Compound & Case & Functional & Remark & Result \\
\hline
non-crystalline InGaZnO$_4$ & O atom (bonded to 1 In and 2 Ga; 3.70 Å from the defect) at an O vacancy holding one H (charge +1; as H on metal; the missing O was bonded to 1 In, 2 Ga and 1 Zn; nearest metals Ga at 1.9 Å, Zn at 2.1 Å, In at 2.3 Å, Ga at 2.5 Å and Ga at 2.9 Å) & DFT-r2SCAN & not checked against measurements; a learned potential made the glass; without the cell's charged background, about 0.2 eV higher per unit of positive charge; with the core hole its sign may differ & initial-state O 1s binding-energy shift (relative to its element's mean in the defect-free film) 0.55 eV; initial-state O 1s binding-energy shift (relative to the same atom without the defect) 0.03 eV \\
adsorbate-free Rh(111) & surface Rh atom (bonded to H and 9 Rh; level with the adsorbate-free surface's top heavy atom; one of 4 alike) beside reacted SiH3 (split into SiH (on Rh) and 2 × H (on Rh)), 1.01 nm⁻² coverage & r2SCAN+rVV10 & other products may be lower & bond length Rh-H 1.88 Å; shortest bond length Rh-Rh 2.63 Å; longest bond length Rh-Rh 2.74 Å \\
pristine TiN(100) & tricarbonyl(trimethylenemethane)ruthenium adsorbed on a full inhibitor layer of N,N-dimethylaniline (bound by PhNMe2 → C8H10N* + ½ H2; 2.2 per nm²), 1.78 nm² supercell & rev-vdW-DF2//r2SCAN+rVV10 & not checked against measurements; its electronic state is in doubt & molecular adsorption energy (negative if bound) -0.49 eV \\
entrance-channel complex of the gas-phase AlCl3 + Si2H6 → Al(SiH3)Cl2 + SiH3Cl silylation & singlet & PW6B95-D3(BJ)//ωB97X-D3(BJ) & not checked against measurements & enthalpy at 298 K relative to the separated reactants -37.1 kJ/mol \\
S at the Sn site of monolayer SnS in its puckered, phosphorene-type phase (free-standing) & - & dielectric-dependent range-separated hybrid r2SCAN & the same atoms are lower as another defect; an unsure charge correction; such values missed their lab check & transition level above valence band (0/-2) 1.45 eV; transition level below conduction band (0/-2) 1.64 eV; transition level relative to the vacuum level (0/-2) -4.22 eV \\
4H-CSi & O-Al pair (O$_\text{i}$–Al$_\text{Si}$), 4H polytype, charge -1, on the Si site with 4 C at 1.88 to 1.89 Å, atom: Si with 1 O at 1.60 Å and 3 C at 1.83 to 1.84 Å, 1.6 Å from the defect & r2SCAN ΔSCF & such values missed their lab check; the frozen core may make Si's shifts 10 to 20% too large & core-level Si 2p binding-energy shift (relative to the same site in the perfect crystal) -0.35 eV; core-level Si 2p binding-energy shift (relative to the mean over Si's sites in the perfect crystal) -0.33 eV; initial-state part of the Si 2p shift (relative to the same site in the perfect crystal) -0.51 eV; final-state (screening) part of the Si 2p shift (relative to the same site in the perfect crystal) 0.16 eV \\
the gas-phase ion-pair formation e⁻ + AuMe(PF3) → AuMe⁺ + PF3⁻ + e⁻ & - & ωB97M-V//ωB97X-D3(BJ) & not checked against measurements & thermochemical threshold energy at 0 K 11.00 eV \\
OCHNCHC(O)O* → OCHNCHCO* + O* on Cu(111) & - & RPBE//rev-vdW-DF2 & not checked against measurements & reaction energy (each species adsorbed separately) 0.70 eV \\
a-In–Ga–Zn–O with cation ratio In:Ga:Zn = 2:3:1 & Ga atom (bonded to 5 O at 1.86 to 2.04 Å), pristine structure from quench run 2 & HSE06 on r2SCAN geometries & such values missed their lab check; a learned potential made the glass & quadrupole coupling C_Q of ⁷¹Ga 15.8 MHz \\
a-In–Ga–Zn–O with cation ratio In:Ga:Zn = 4:1:1 & O atom (bonded to 3 In; 3.03 Å from the defect) at interstitial H (charge +1; as a hydroxyl; nearest metals Ga at 2.4 Å, In at 2.7 Å, In at 2.7 Å, Ga at 2.9 Å and Ga at 3.1 Å) & DFT-r2SCAN & not checked against measurements; a learned potential made the glass; without the cell's charged background, about 0.2 eV higher per unit of positive charge; with the core hole its sign may differ & initial-state O 1s binding-energy shift (relative to its element's mean in the defect-free film) -0.09 eV; initial-state O 1s binding-energy shift (relative to the same atom without the defect) 0.04 eV \\
hydroxylated ($\bar{1}$11) face of monoclinic-phase HfO$_2$ with singly coordinated OH at 2.3 nm⁻² and bridging OH at 2.3 nm⁻² & band of the skeletal bend at C bonded to two C and N (mixed with the Hf-N stretch of NH bonded to C and Hf; skeletal bend at Hf bonded to N and six O; the 4th highest in wavenumber of 4 such; one mode per cell) at the reacting site after the step OH* + aniline → NHPh* + H2O, cell area 1.3 nm² & r2SCAN+rVV10 & the product may have lower forms; less sure, as it couples to atoms that were held & share of the named motion in the band 27 % \\
the reaction Si3H8* + Br* → SiH3SiH2SiH2* + HBr* on Si-terminated Mo3Si(110) & - & optB88-vdW//rev-vdW-DF2 & not checked against measurements; an adsorbate has partly split & reaction energy (each species adsorbed separately) 0.99 eV \\